Crystal & System & Functional & Remark & Result \\
\hline
OSG (SiCOH) with two methyl groups per three Si atoms (modeled as Si27C18O45H54) & reaction Si-CH3 + HF → Si-F + CH4 of one molecule with one Si-CH3 bond, arithmetic mean across 3 typical bonds & PBE0-D3(BJ) on r2SCAN+rVV10 geometries & barely checked against measurements; the glass is a bond-switching model; probably about 0.2 eV too low, to judge by coupled cluster on molecules & transition-state energy (relative to the free gas and the empty glass) 1.59 eV; activation barrier (from the molecule's lowest state beside the bond) 1.97 eV \\
originally adsorbate-free Si(100) with buckled dimer rows in p(2×2) order, with 6.8 Cl nm⁻² added by adsorption & removal of one surface atom as SiCl(g), in-plane supercell area: 1.18 nm2 & r2SCAN+rVV10 & not checked against measurements; an upper bound & removal energy (at the easiest site found, with any ligands taken from the surface) 6.22 eV \\
pristine NiAl(110) & O atom (in C5CrO5; bonded to Cr, and to 2 Al and Ni of the surface) of reacted Cr(CO)6 (split into C5CrO5 (on Al and Ni) and CO (on Ni)), θ = 1.08 nm⁻² & r2SCAN+rVV10 & other products may be lower & bond length O-Cr 2.22 Å; shortest bond length O-Al (to the surface) 1.81 Å; longest bond length O-Al (to the surface) 1.83 Å; bond length O-Ni (to the surface) 2.04 Å; height above the adsorbate-free surface's top heavy atom 1.0 Å \\
amorphous In-Ga-Zn oxide (In:Ga:Zn = 4:1:1) & In atom (bonded to 6 O; 3.93 Å from the defect) at interstitial H (charge +1; as a hydroxyl; nearest metals Ga at 2.4 Å, In at 2.7 Å, In at 2.7 Å, Ga at 2.9 Å and Ga at 3.1 Å) & LAK on r2SCAN geometries & such values missed their lab check, which had only other elements; a learned potential made the glass; the sign means little, as η is near 1 & quadrupole coupling C_Q of ¹¹⁵In 145 MHz \\
clean Mo(110) surface & intact adsorbed benzene, θ = 0.89 nm⁻² & r2SCAN on r2SCAN+rVV10 geometries & - & work function with the adsorbate 3.93 eV \\
one Cr atom on free-standing monolayer 1H-MoSe2 with a vacancy of one Mo and all its six Se neighbours & where it lands, in a periodic sheet of 74 atoms & r2SCAN+rVV10 & - & highest filled level relative to the vacuum (on the atom's side) -5.42 eV; lowest empty level relative to the vacuum (on the atom's side) -5.17 eV \\
hydrogenated amorphous silicon nitride (SiN:H) with 20% H (modelled as Si44N62H26) & reaction Si-N + H2O → Si-OH + H-N of one molecule with one Si-N bond, mean over 3 typical bonds & PBE0-D3(BJ) on r2SCAN+rVV10 geometries & barely checked against measurements; the glass is a bond-switching model; probably about 0.2 eV too low, to judge by coupled cluster on molecules; many such bonds gave no path; at some sites the attacked bond doesn't fully break; at some sites it includes a lasting rearrangement of the glass & transition-state energy (relative to the free gas and the empty glass) 1.87 eV \\
the reaction CH3CH* → CH3* + CH* on Al/Sc-terminated Al3Sc(111) & - & harmonic transition-state theory on optB88-vdW//rev-vdW-DF2 & the same calculation in rev-vdW-DF2 missed its lab check on barriers & log10 of the forward rate constant in s⁻¹ (200 °C) -3.6; log10 of the forward rate constant in s⁻¹ (300 °C) -0.4; log10 of the forward rate constant in s⁻¹ (400 °C) 1.8; log10 of the backward rate constant in s⁻¹ (300 °C, per site at unit coverages) 2.3 \\